Calculations on a neutral strontium monovacancy in SrCu4As2 (R-3m) (28-atom host supercell, chemical potentials taken from the elemental phases) with r²SCAN+rVV10 yield a formation enthalpy of 3.18 eV.

With DFT (PBEsol), we obtain for ThFe3 (R-3m) a density of states within about 0.4 eV of the Fermi energy of 1.226 states/eV per atom, a spin polarization near the Fermi level of -39.18 % and a maximum site-projected spin moment of 2.210 μ_B.